First-principles data

With r²SCAN, we obtain for neutral V_Si (site 2 of 5) in trigonal Ge₄Si₅C₃ (space group P3m1) (48-atom cell, μ_i = μ_i(pure element)) a ΔE_f of 3.0 eV.
With r²SCAN, we obtain for tetragonal V₂MoWPd₈ (space group I4/mmm) a formation energy of -0.2 eV atom⁻¹.
With PBEsol, we obtain for a (010)-oriented monoclinic Sr₂Ir₂Sn surface (space group C2/c) (film 9.1 angstroms in thickness) an E_surf of 1.1 J/m^2.
With r²SCAN, we obtain for trigonal KCdBiCl₆ (space group P312) (remark: doubtful) a directionally averaged hole effective mass (harmonic mean) of 5.811 m_0.
Calculations on the (100) surface of CaRhBi2 (space group P4/nmm) (9.0 Å film) with rev-vdW-DF2 yield a D(E) averaged from about 0.2 eV below to about 0.2 eV above E_F of 0.338 states/eV per atom.
Calculations on monoclinic ordered Sn₀.₅Ge₀.₅Se (space group P2₁/m) with r²SCAN (remark: doubtful: it includes the strain energy of another functional's geometry) yield a formation energy of -0.3 eV atom⁻¹.
Calculations on Au substituting for Ta in Ta2VO6 (space group P42/mnm) (1 in 8) with HSE06 (remark: not the ground state; doubtful: the cell isn't fully relaxed) yield a calculated largest spacing between adjacent energy levels near the Fermi level of 1.384 eV, a calculated electronic gap between occupied and empty levels of 1.384 eV, a cell spin magnetic moment of 8 μB and a maximum atom-resolved spin moment of 1.659 μB.
Calculations on tetragonal Pt₂NiAg (space group P4/mmm) with PBEsol yield a bulk modulus of 215 GPa.
With r²SCAN, we obtain for BaPd2SnSb (space group P4/nmm) a formation energy of -0.8 eV atom⁻¹.
Calculations on neutral V_Be in tetragonal BeCu₂I₄ (space group I4̄2m) (35 atoms per supercell) with PBEsol (remark: doubtful) yield a cell spin magnetic moment of 0.479 μB and a maximum atom-resolved spin moment of 0.027 μB.
With OFR2, we obtain for cubic BaAgSi (space group P2₁3) a D(E) averaged from about 0.4 eV below to about 0.4 eV above E_F of 0.526 states/eV per atom.
With PBEsol, we obtain for a (110)-oriented tetragonal TiTa₂Mo₃ surface (space group P4/mmm) (film 9.0 angstroms in thickness) a D(E) averaged from about 0.2 eV below to about 0.2 eV above E_F of 1.016 states/eV per atom.